bismuth platinate [Fd-3m], point defect Bi_Pt, reservoirs: phases into which the host would decompose
functional: r2SCAN with HSE06 band edges
energy of defect formation with the Fermi level at the gap centre: 1.08 eV

calcium indium sulfide [Cccm], point defect V_S, Wyckoff position 8k (0.25, 0.25, 0.18), at the defect's most favourable chemical potential limit
functional: r2SCAN with HSE06 band edges
remark: further charges may be stable
energy of defect formation with the Fermi level at the gap centre: 1.44 eV

SrAl2S4 [Fddd], Eu on Sr's site, site 8a at 0.12 0.12 0.12, in the growth that favours it most
functional: r2SCAN with HSE06 band edges
energy of defect formation with the Fermi level at the gap centre: -0.08 eV

Sb2S3 [P-1], Sn on Sb's site, site 2i at 0.39 0.37 0.83, in the growth that favours it most
functional: r2SCAN+rVV10 with HSE06 band edges
energy of defect formation with the Fermi level at the gap centre: 0.80 eV